Simulation summary

Compound & System & Theory & Remark & Result \\
\hline
gaseous As(SH)2 & name: bis(sulfanyl)arsenic & binary-encounter-Bethe (BEB) theory on G0W0 levels//ωB97X-D3(BJ) & not checked against measurements & rate coefficient for ionization by electron impact (Maxwell–Boltzmann distribution, k_BT_e = 2 eV) 7.8e-16 m³/s; rate coefficient for ionization by electron impact (Maxwell–Boltzmann distribution, k_BT_e = 3 eV) 5e-15 m³/s; rate coefficient for ionization by electron impact (Maxwell–Boltzmann distribution, k_BT_e = 5 eV) 2.6e-14 m³/s; rate coefficient for ionization by electron impact (Maxwell–Boltzmann distribution, k_BT_e = 10 eV) 1.1e-13 m³/s \\
gaseous AcOEt & name: ethyl acetate & binary-encounter-Bethe (BEB) theory on G0W0 levels//ωB97X-D3(BJ) & not checked against measurements & rate coefficient for ionization by electron impact (Maxwell–Boltzmann distribution, k_BT_e = 2 eV) 1.5e-16 m³/s; rate coefficient for ionization by electron impact (Maxwell–Boltzmann distribution, k_BT_e = 3 eV) 1.6e-15 m³/s; rate coefficient for ionization by electron impact (Maxwell–Boltzmann distribution, k_BT_e = 5 eV) 1.3e-14 m³/s; rate coefficient for ionization by electron impact (Maxwell–Boltzmann distribution, k_BT_e = 10 eV) 7.9e-14 m³/s \\
gaseous CI2 & name: diiodomethylene & binary-encounter-Bethe (BEB) theory on G0W0 levels//ωB97X-D3(BJ) & not checked against measurements & rate coefficient for ionization by electron impact (Maxwell–Boltzmann distribution, k_BT_e = 2 eV) 7.4e-16 m³/s; rate coefficient for ionization by electron impact (Maxwell–Boltzmann distribution, k_BT_e = 3 eV) 5.1e-15 m³/s; rate coefficient for ionization by electron impact (Maxwell–Boltzmann distribution, k_BT_e = 5 eV) 2.7e-14 m³/s; rate coefficient for ionization by electron impact (Maxwell–Boltzmann distribution, k_BT_e = 10 eV) 1.2e-13 m³/s \\
gaseous ZrF(OH) & name: fluoro(hydroxo)zirconium & binary-encounter-Bethe (BEB) theory on G0W0 levels//ωB97X-D3(BJ) & not checked against measurements; a ground state's spin is unsure & rate coefficient for ionization by electron impact (Maxwell–Boltzmann distribution, k_BT_e = 2 eV) 1.1e-15 m³/s; rate coefficient for ionization by electron impact (Maxwell–Boltzmann distribution, k_BT_e = 3 eV) 5e-15 m³/s; rate coefficient for ionization by electron impact (Maxwell–Boltzmann distribution, k_BT_e = 5 eV) 2e-14 m³/s; rate coefficient for ionization by electron impact (Maxwell–Boltzmann distribution, k_BT_e = 10 eV) 7.6e-14 m³/s \\
gaseous ZnF(NH2) & name: amidofluorozinc & binary-encounter-Bethe (BEB) theory on G0W0 levels//ωB97X-D3(BJ) & not checked against measurements & rate coefficient for ionization by electron impact (Maxwell–Boltzmann distribution, k_BT_e = 2 eV) 1.1e-16 m³/s; rate coefficient for ionization by electron impact (Maxwell–Boltzmann distribution, k_BT_e = 3 eV) 9.4e-16 m³/s; rate coefficient for ionization by electron impact (Maxwell–Boltzmann distribution, k_BT_e = 5 eV) 6.7e-15 m³/s; rate coefficient for ionization by electron impact (Maxwell–Boltzmann distribution, k_BT_e = 10 eV) 3.8e-14 m³/s \\
gaseous FeI(CO) & name: carbonyliodoiron & binary-encounter-Bethe (BEB) theory on Hartree-Fock orbitals with an ωB97M-V threshold & not checked against measurements & rate coefficient for ionization by electron impact (Maxwell–Boltzmann distribution, k_BT_e = 2 eV) 5.5e-16 m³/s \\
gaseous GaHF & name: fluorohydridogallium & binary-encounter-Bethe (BEB) theory on G0W0 levels//ωB97X-D3(BJ) & not checked against measurements & rate coefficient for ionization by electron impact (Maxwell–Boltzmann distribution, k_BT_e = 2 eV) 1.4e-16 m³/s; rate coefficient for ionization by electron impact (Maxwell–Boltzmann distribution, k_BT_e = 3 eV) 1e-15 m³/s; rate coefficient for ionization by electron impact (Maxwell–Boltzmann distribution, k_BT_e = 5 eV) 6e-15 m³/s; rate coefficient for ionization by electron impact (Maxwell–Boltzmann distribution, k_BT_e = 10 eV) 3.1e-14 m³/s \\
gaseous CoCp(CO)(SMe2) & name: carbonyl(cyclopentadienyl)(dimethyl sulfide)cobalt & binary-encounter-Bethe (BEB) theory on G0W0 levels//ωB97X-D3(BJ) & not checked against measurements; a ground state's spin is unsure & rate coefficient for ionization by electron impact (Maxwell–Boltzmann distribution, k_BT_e = 2 eV) 1.7e-15 m³/s; rate coefficient for ionization by electron impact (Maxwell–Boltzmann distribution, k_BT_e = 3 eV) 9.2e-15 m³/s; rate coefficient for ionization by electron impact (Maxwell–Boltzmann distribution, k_BT_e = 5 eV) 4.6e-14 m³/s; rate coefficient for ionization by electron impact (Maxwell–Boltzmann distribution, k_BT_e = 10 eV) 2.1e-13 m³/s \\
gaseous BH2(NH2) & name: aminoborane & binary-encounter-Bethe (BEB) theory on G0W0 levels//ωB97X-D3(BJ) & not checked against measurements & rate coefficient for ionization by electron impact (Maxwell–Boltzmann distribution, k_BT_e = 2 eV) 8.1e-17 m³/s; rate coefficient for ionization by electron impact (Maxwell–Boltzmann distribution, k_BT_e = 3 eV) 8.3e-16 m³/s; rate coefficient for ionization by electron impact (Maxwell–Boltzmann distribution, k_BT_e = 5 eV) 6.2e-15 m³/s; rate coefficient for ionization by electron impact (Maxwell–Boltzmann distribution, k_BT_e = 10 eV) 3.5e-14 m³/s \\
gaseous TiCl3(hfac) & name: trichloro(hexafluoroacetylacetonato)titanium & binary-encounter-Bethe (BEB) theory on G0W0 levels//ωB97X-D3(BJ) & not checked against measurements & rate coefficient for ionization by electron impact (Maxwell–Boltzmann distribution, k_BT_e = 2 eV) 3.5e-16 m³/s; rate coefficient for ionization by electron impact (Maxwell–Boltzmann distribution, k_BT_e = 3 eV) 3.6e-15 m³/s; rate coefficient for ionization by electron impact (Maxwell–Boltzmann distribution, k_BT_e = 5 eV) 2.8e-14 m³/s; rate coefficient for ionization by electron impact (Maxwell–Boltzmann distribution, k_BT_e = 10 eV) 1.7e-13 m³/s \\
gaseous Te(OH)(OMe) & name: hydroxo(methoxo)tellurium & binary-encounter-Bethe (BEB) theory on G0W0 levels//ωB97X-D3(BJ) & not checked against measurements & rate coefficient for ionization by electron impact (Maxwell–Boltzmann distribution, k_BT_e = 2 eV) 5.9e-16 m³/s; rate coefficient for ionization by electron impact (Maxwell–Boltzmann distribution, k_BT_e = 3 eV) 3.7e-15 m³/s; rate coefficient for ionization by electron impact (Maxwell–Boltzmann distribution, k_BT_e = 5 eV) 2e-14 m³/s; rate coefficient for ionization by electron impact (Maxwell–Boltzmann distribution, k_BT_e = 10 eV) 9e-14 m³/s \\